* 3C-silicon carbide (F4̄3m, No. 216), Nb dopant on a C site, q = +3, Nb relaxed off-site to a vacancy–interstitial-like geometry, no electron–phonon scattering, defect density 1e20 cm⁻³: HSE06 (partly with r²SCAN force constants) + T-matrix and Boltzmann transport (remark: the same calculation in r2SCAN missed its lab check on dopants that give free carriers; the defect's scattering is probably a little low; may not be converged in the phonon mesh) lattice thermal conductivity at 300 K with a boundary scattering length of 20 nm 24.0 W/(m K), lattice thermal conductivity at 300 K with a boundary scattering length of 100 nm 42.6 W/(m K), lattice thermal conductivity at 300 K with a boundary scattering length of 1000 nm 64.4 W/(m K)
* cubic indium oxide, P dopant on an O site, defect charge +1, P in a relaxed off-site position, scattering by free carriers excluded, 1e20 defects per cm³: r²SCAN + T-matrix and Boltzmann transport (remark: this method missed its lab check on dopants that give free carriers) lattice thermal conductivity at 300 K with defect scattering from the mass difference only 13.4 W/(m K)
* wurtzite beryllium oxide (P6₃mc, No. 186), H dopant on an O site, +1 charge state, 1 × 10²⁰ defects per cm³, excluding scattering by free carriers, isotropic average: HSE06 (partly with r²SCAN force constants) + T-matrix and Boltzmann transport (remark: the same calculation in r2SCAN missed its lab check on dopants that give free carriers; the defect's scattering is probably a little low) lattice thermal conductivity at 300 K with a boundary scattering length of 20 nm 45.3 W/(m K), lattice thermal conductivity at 300 K with a boundary scattering length of 100 nm 98.8 W/(m K), lattice thermal conductivity at 300 K with a boundary scattering length of 1000 nm 160 W/(m K)
* w-aluminum nitride, Mg interstitial, +2 charge state, 1 × 10²⁰ defects per cm³, excluding scattering by free carriers, isotropic average: PBEsol (partly with r²SCAN force constants) + T-matrix and Boltzmann transport (remark: the same calculation in r2SCAN missed its lab check on dopants that give free carriers; the defect's scattering is probably a little low) lattice thermal conductivity at 300 K with a boundary scattering length of 20 nm 25.1 W/(m K), lattice thermal conductivity at 300 K with a boundary scattering length of 100 nm 51.3 W/(m K), lattice thermal conductivity at 300 K with a boundary scattering length of 1000 nm 97.3 W/(m K)
* ZB gallium arsenide, H dopant on an As site, defect charge +2, H in a relaxed off-site position, scattering by free carriers excluded, 1e20 defects per cm³: PBEsol (partly with r²SCAN force constants) + T-matrix and Boltzmann transport (remark: the same calculation in r2SCAN missed its lab check on dopants that give free carriers; rough, as an atom is too loosely held to be harmonic) lattice thermal conductivity at 300 K with defect scattering from the mass difference only 30.3 W/(m K)
* corundum (alumina), Ni interstitial, q = +2, S = 2/2, without phonon–carrier scattering, orientational average: HSE06 (partly with r²SCAN force constants) + T-matrix and Boltzmann transport (remark: the same calculation in r2SCAN missed its lab check on dopants that give free carriers; the defect's scattering is probably a little low; leaves out scattering by the defect's spin or reorientation) phonon thermal conductivity at 300 K and a defect density of 1 × 10¹⁷ cm⁻³ 37.3 W/(m K), kL (300 K, defect conc. 1e18 cm⁻³) 37.2 W/(m K), lattice heat conductivity for 1 × 10¹⁹ defects per cubic centimeter at 300 K 36.1 W/(m K), lattice thermal conductivity (LTC) with 1 × 10^20 defects/cm^3 at T = 300 K 29.1 W/(m K), lattice thermal conductivity at 300 K for a defect concentration of 1 × 10²¹ cm⁻³ 15.6 W/(m K)
* diamond (carbon), substitutional Pt, charge state +1, 1 unpaired electron, free-carrier scattering neglected, defect concentration 1 × 10²⁰ cm⁻³: r²SCAN + T-matrix and Boltzmann transport (remark: this method missed its lab check on dopants that give free carriers; leaves out scattering by the defect's spin or reorientation; rough, as its electronic state depends on the k-points; the force constants are rough) lattice thermal conductivity at 300 K with defect scattering from the mass difference only 491 W/(m K), κ_lat at 300 K with the defect modeled as a pure force-constant perturbation 493 W/(m K)
* zinc-blende aluminum arsenide (F4̄3m, No. 216), Si dopant on an Al site, net charge +1 per defect, number density 1 x 10^20/cm^3, scattering by free charge carriers excluded: HSE06 (partly with r²SCAN force constants) + T-matrix and Boltzmann transport (remark: the same calculation in r2SCAN missed its lab check on dopants that give free carriers; the defect's scattering is probably a little low) κ_lat at 300 K with the defect modeled as a pure force-constant perturbation 74.3 W/(m K)
* zinc-blende gallium phosphide (F4̄3m, No. 216), As dopant on a Ga site, net charge +2 per defect, number density 1 x 10^20/cm^3, scattering by free charge carriers excluded: r²SCAN + T-matrix and Boltzmann transport (remark: this method missed its lab check on dopants that give free carriers) lattice thermal conductivity at 300 K with defect scattering from the mass difference only 103 W/(m K)
* beta-Si3N4 (P63/m), As on Si's site, charge -1, As relaxed off the site, like an interstitial beside a vacancy, no free-carrier scattering, 1e20 defects/cm³, averaged over directions: r²SCAN + T-matrix and Boltzmann transport (remark: this method missed its lab check on dopants that give free carriers; may not be converged in the phonon mesh; this method makes the pure crystal's conductivity far too high) lattice thermal conductivity at 300 K with defect scattering from the mass difference only 120 W/(m K)
* cubic indium phosphide (F4̄3m, No. 216), Nb dopant on an In site, net charge +2 per defect, number density 1 x 10^20/cm^3, scattering by free charge carriers excluded: HSE06 (partly with r²SCAN force constants) + T-matrix and Boltzmann transport (remark: the same calculation in r2SCAN missed its lab check on dopants that give free carriers; the defect's scattering is probably a little low; from a small supercell, whose images affect the defect strongly) lattice thermal conductivity at 300 K with a boundary scattering length of 20 nm 3.58 W/(m K), lattice thermal conductivity at 300 K with a boundary scattering length of 100 nm 7.57 W/(m K), lattice thermal conductivity at 300 K with a boundary scattering length of 1000 nm 14.7 W/(m K)
* ZnInGaO₄ (indium gallium zinc oxide) (R3m, No. 160), Na dopant on a Zn site, orientationally averaged, ordered configuration, 1×10²⁰ cm⁻³ defects in the -1 charge state, without scattering by free carriers: HSE06 (partly with r²SCAN force constants) + T-matrix and Boltzmann transport (remark: the same calculation in r2SCAN missed its lab check on dopants that give free carriers; the defect's scattering is probably a little low; the change in the bonds probably reaches beyond the atoms calculated; the real, disordered material conducts heat much less well) κ_lat at 300 K with the defect modeled as a pure force-constant perturbation 22.7 W/(m K)
* zinc-blende boron phosphide, As dopant on a P site, charge q = 0, n_def = 1×10²⁰ cm⁻³: PBEsol (partly with r²SCAN force constants) + T-matrix and Boltzmann transport (remark: the same calculation in r2SCAN missed its lab check) lattice thermal conductivity at 300 K with a boundary scattering length of 20 nm 27.5 W/(m K), lattice thermal conductivity at 300 K with a boundary scattering length of 100 nm 62.8 W/(m K), lattice thermal conductivity at 300 K with a boundary scattering length of 1000 nm 113 W/(m K)
* rutile SnO2 (P42/mnm), N on O's site, charge -1, no free-carrier scattering, 1e20 defects/cm³, averaged over directions: PBEsol (partly with r²SCAN force constants) + T-matrix and Boltzmann transport (remark: the same calculation in r2SCAN missed its lab check on dopants that give free carriers; the defect's scattering is probably a little low) κ_lat at 300 K with the defect modeled as a pure force-constant perturbation 36.0 W/(m K)
* m-zirconia, As dopant on a Zr site, defects of charge -1, no scattering by free electrons or holes, mean over crystal directions: PBEsol (partly with r²SCAN force constants) + T-matrix and Boltzmann transport (remark: the same calculation in r2SCAN missed its lab check on dopants that give free carriers; the defect's scattering is probably a little low; the host's anharmonic force constants fit less well than usual) phonon thermal conductivity at 300 K and a defect density of 1 × 10¹⁷ cm⁻³ 10.7 W/(m K), kL (300 K, defect conc. 1e18 cm⁻³) 10.7 W/(m K), lattice heat conductivity for 1 × 10¹⁹ defects per cubic centimeter at 300 K 10.6 W/(m K), lattice thermal conductivity (LTC) with 1 × 10^20 defects/cm^3 at T = 300 K 9.82 W/(m K), lattice thermal conductivity at 300 K for a defect concentration of 1 × 10²¹ cm⁻³ 6.71 W/(m K)
* cubic boron nitride, Na interstitial, net charge +1 per defect, number density 1 x 10^20/cm^3, scattering by free charge carriers excluded: PBEsol (partly with r²SCAN force constants) + T-matrix and Boltzmann transport (remark: the same calculation in r2SCAN missed its lab check on dopants that give free carriers; the defect's scattering is probably a little low) lattice thermal conductivity at 300 K with a boundary scattering length of 20 nm 49.5 W/(m K), lattice thermal conductivity at 300 K with a boundary scattering length of 100 nm 104 W/(m K), lattice thermal conductivity at 300 K with a boundary scattering length of 1000 nm 178 W/(m K)